Computed values

According to r2SCAN+rVV10, AgAlSiTe4 [I-4] has a V/N of 30 A^3/atom.

At the HSE06 level, ZrTiPbN2 [Cmcm] shows a D(E) averaged from about 0.2 eV below to about 0.2 eV above EF of 0.190 states/eV per atom.

At the EAM (force field) level, L1₂-ordered Pt3Ag (+2.4% equibiaxial strain in (001), other strain components zero) shows a softest optical mode frequency at q = 0 (negative if unstable) of 73.80 1/cm.

According to PET-MAD-S 1.6 (machine-learned potential), Pd8Ga [I4/mmm] has a softest optical mode frequency at q = 0 (negative if unstable) of 101.7 1/cm.

According to LDA, RuRhGa2 [P4/mmm] has a D(E) averaged from about 0.2 eV below to about 0.2 eV above EF of 0.364 states/eV per atom and a Fermi velocity averaged over the Fermi surface of 5.950 10⁵ m/s.

At the rev-vdW-DF2 level, Ca2MgSe3 [Immm] shows a reciprocal of the direction-averaged inverse hole effective mass of 0.388 m_e.

At the PBEsol level, SnGe5C2 [R3m] (remark: without LO-TO splitting) shows a maximum zone-center phonon frequency (no LO-TO splitting) of 878 1/cm.

At the GFN1-xTB (tight binding) level, NbTi3N4 [Pmmm] shows a V/N of 9 A^3/atom.

At the r²SCAN level, InGa4Al3N8 [R3m] shows an electron effective mass of 0.26 m_e.

According to BEEF-vdW, ZrGa [P4/mmm] has a formation energy of -0.5 eV atom⁻¹.

At the AM05 level, Pt4AlGa3Ge4 [P-43m] shows a V/N of 17 A^3/atom.

According to PBEsol+D3(BJ), CsBiSTe [R3m] (remark: doubtful) has a reciprocal of the direction-averaged inverse hole effective mass of 0.661 m_e.

According to EAM (force field), Ta2MoPd [P4/mmm] has a compression modulus of 214 GPa.

At the LDA level, PbZn4Se5 [Imm2] shows a formation energy of -0.6 eV atom⁻¹.

According to RPA@r2SCAN, MgScAu2Si2 [P-6m2] has a formation energy of -0.5 eV atom⁻¹.

According to r2SCAN+D3(BJ)-ATM, LiAg3TiSe2S2 [Cmm2] has a formation energy of -0.8 eV atom⁻¹.

At the HISS+SOC level, TaAgCu2 [P4/mmm] shows a computed E_gap of 0.0 eV.

At the r²SCAN level, BaTaNO2 [P4mm] shows an electron effective mass of 0.51 m_e.

According to r2SCAN+D3(BJ), Mg2SnO4 [Pbam] has a formation energy of -2.5 eV atom⁻¹.

According to PET-OMat-S (machine-learned potential), Sc2Ga2AlN5 [R3m] (remark: without LO-TO splitting) has a maximum zone-center phonon frequency (no LO-TO splitting) of 727 1/cm.

At the PBEsol level, MgV2O6 [C2/m] shows a formation energy of -2.5 eV atom⁻¹. In experiments on it, the formation enthalpy is -526.19 kcal/mol, or -2.5353 eV/atom (298 K).

According to PBEsol, Cs2SeF2Cl4 [I4/mmm] (+0.75% [110] uniaxial strain) has a V/N of 28 A^3/atom.

According to HSE06, In3Ga2P2Sb3 [R3m] (uniaxial ε_[0001] = +1%, ε⊥ = 0) has an E_strain of 1.005 meV atom⁻¹ and an axial stress under uniaxial loading (tensile positive) of 1.108 GPa.

At the PET-OMat-S (machine-learned potential) level, Zn5Sn3Se8 [R-3m] shows a formation energy of -0.4 eV atom⁻¹.

At the PET-MAD-S 1.6 (machine-learned potential) level, Sr2CuO3 [Immm] (+2% [001] uniaxial strain) (remark: without LO-TO splitting) shows a maximum zone-center phonon frequency (no LO-TO splitting) of 539 1/cm.

According to r²SCAN, Cd2Hg2ZnSe5 [R3m] has a softest optical mode frequency at q = 0 (negative if unstable) of 17.31 1/cm, a Tr(κL)/3 at 300 K of 0.851 W/m·K, a phonon thermal conductivity κph in the plane normal to c at 300 K of 1.014 W/m·K and an average κL at 300 K (isotopically pure) of 0.855 W/m·K.

At the PBEsol level, InSnSb [F-43m] shows a formation energy of 0.2 eV atom⁻¹.

At the rev-vdW-DF2 level, Pb2SiGe3 [Imm2] (in the Sn2SiGe3 lattice) shows a D(E) averaged from about 0.2 eV below to about 0.2 eV above EF of 0.167 states/eV per atom.

At the r²SCAN level, ScInN2 [R-3m] shows a reciprocal of the direction-averaged inverse hole effective mass of 0.425 m_e.

At the HSE06 level, c-Zr3N4 [I-43d] (+2% (001) biaxial strain) shows a computed E_gap of 1.5 eV. Experiment gives unstrained Zr3N4 (cubic (c-Zr3N4), I-43d) a band gap of 1.6 eV.

At the AFQMC level, GeC [P42/mnm] shows an E_coh of 5.361 eV atom⁻¹.

According to MACE-MPA-0 (machine-learned potential), stannite-type Cu2ZnGeSe4 (+2% equibiaxial strain in (001), other strain components zero) has a softest optical mode frequency at q = 0 (negative if unstable) of 63.63 1/cm.